Calculations on KSn2AsBr2 (P-6m2) (+1.2% shear strain between [0001] and [11-20]) with DFT-PBEsol yield an energy relative to the unstrained cell of 0.242 meV/atom and a shear stress of 0.227 GPa.